Task: estimate the PBE+D3 result for BiAsF10 (P4/m).
Answer: mean electron mass 1.27 electron masses

Q: What does r2SCAN give for HfTiSn2O8 (Imm2)?
A: The mean electron mass is 1.02 electron masses.

Q: What does PBEsol give for GeSeS (I212121)?
A: The mean electron mass is 0.51 electron masses.

Task: estimate the LDA result for Pb6TeSe2S3 (C2/m) (remark: doubtful: the gap is so narrow that the bands may be inverted).
Answer: mean electron mass 0.12 electron masses

Q: What does PBEsol give for ZnSiN2 (P3m1)?
A: The mean electron mass is 0.23 electron masses.

Task: estimate the PBE+D3(BJ) result for MoSeTe (R3m).
Answer: mean electron mass 0.49 electron masses

Q: What does PW91 give for KNaTa2O6 (R3)?
A: The mean electron mass is 2.93 electron masses.

Q: What does PBE+D3 give for InGaAl4P6 (Cm) (remark: doubtful)?
A: The mean electron mass is 0.34 electron masses.

Task: estimate the PBEsol result for Na4SrCaV8O24 (P422) (remark: doubtful).
Answer: mean electron mass 3.71 electron masses

Task: estimate the RPBE result for a sheet of ordered AlSe0.5S0.5 (remark: doubtful).
Answer: mean electron mass 0.55 electron masses

Task: estimate the PBE result for KNaNb2O6 (R3).
Answer: mean electron mass 0.88 electron masses

Task: estimate the PBEsol result for anti-Ruddlesden-Popper Sr4Sb2O (I4/mmm).
Answer: mean electron mass 0.20 electron masses